Computed values

HSE06 run on BaSn2O5 (C2/c) finished: average volume per atom = 16.5 Å3/atom